PBEsol predicts that the (111) surface of L12 NiFe3 in Pm-3m (6.0 Å thick) has a work function of 5.09 eV.

PBEsol gives the (100) surface of In4CuAg in I422 (10.2 Å thick) a work function of 4.06 eV.

PBE gives the (010) surface of TaTiSi4 in P2/c (8.6 Å thick) a work function of 4.14 eV.

vdW-DF2 gives a film with its surfaces parallel to the (001) planes of TiC (approx. thickness 11 Å, Zr instead of the outermost Ti) a work function of 3.55 eV.

vdW-DF-C09 gives the (100) surface of WVN2 in Imm2 (7.0 Å thick) a work function of 4.40 eV.

PW91 gives the (100) surface of CaMnCoP2 in I-4m2 (5.7 Å film) (remark: doubtful) a work function of 4.04 eV.

r2SCAN+rVV10 predicts that the (100) surface of ThSb2 in P4/nmm (8.7 Å film) has a work function of 4.96 eV.

PBEsol predicts that the (001) surface of GaMn in P213 (4.7 Å thick) has a work function of 4.58 eV.

r2SCAN gives the (11-20) surface of TaW2C3 in P-6m2 (5.9 Å film) a work function of 4.46 eV.

PBEsol gives the (010) surface of Hf3CN2 in Immm (9.1 Å thick) a work function of 2.39 eV.

AM05 gives the (11-20) surface of PtTe in R-3m (7.9 Å thick) a work function of 4.91 eV.

r2SCAN predicts that the (001) surface of MoGeSi in Cmcm (4.6 Å thick) has a work function of 4.36 eV.

r2SCAN+rVV10 predicts that the (110) surface of MnFeNi in I4mm (8.6 Å film) (remark: doubtful) has a work function of 4.47 eV.

LDA predicts that a sheet of HfGe3Se6S2 has a work function of 6.10 eV.

LDA gives a nanosheet of VOCl in Pmmn (2L) a work function of 5.31 eV.

PBEsol predicts that an indium-on-tin substitution in a sheet of SnO (12.5% In doping) has a work function of 4.76 eV.

optB86b-vdW gives the (100) surface of MoTi in Cmmm (6.3 Å thick) a work function of 3.87 eV.

PBEsol predicts that the (110) surface of AlYSi in Cmcm (11.1 Å thick) has a work function of 4.07 eV.

PBEsol gives the (001) surface of Cu (9.1 Å thick) a work function of 4.62 eV. When the (001) surface of Cu (Fm-3m) is measured, the work function is 4.59 eV (fcc, single crystal, (001) face).

PBEsol predicts that a (11-20) film of ThPb (about 9 Å thick, with Sn for the outermost Pb) has a work function of 3.33 eV.

PBEsol gives the (101) surface of TlCu2S2 in I4/mmm (7.1 Å thick) a work function of 5.30 eV.

PBEsol gives the (10-10) surface of Al3Ni2Co in P-3m1 (3.5 Å thick) a work function of 4.27 eV.

LDA predicts that a nanosheet of C (in-plane strain ε_xx = ε_yy = +3.2%) (remark: doubtful) has a work function of 4.80 eV.

PBEsol predicts that the (100) surface of ZrHf5N6 in C2/m (4.8 Å thick) has a work function of 3.33 eV.